Simulation summary

HISS run on Si, O-N pair (Oᵢ–Nᵢ), M_tot = 0 μ_B at q = +1, M_tot = 1 μ_B at q = 0 (remark: one charge is never the lowest (negative U); one vibration describes it poorly; from an extrapolated curve; such values missed their lab check) finished: S (q = 0, from the q = +1 geometry) = 18
r2SCAN on HSE06 geometries run on ZnO, N at an interstitial site (Nᵢ), charge 0, spin 1/2, about Cs symmetry, nucleus: Zn with 1 N at 1.94 Å and 3 O at 1.97 to 1.99 Å, 1.94 Å from the atom with the most spin (remark: the isotropic part lacks core polarization) finished: isotropic hyperfine coupling constant of ⁶⁷Zn = -31.0 MHz, ⁶⁷Zn dipolar hyperfine coupling T (A∥ = a_iso + 2T) = -2.10 MHz